Within PET-OMat-S (machine-learned potential), Ti3ZnCo2 (P4/mmm) is found to have a volume of 14.0 Å3/atom.
HfNbSi6Ta (P2) was studied in PET-OMAD-S (machine-learned potential), where its volume equals 14.8 Å3/atom.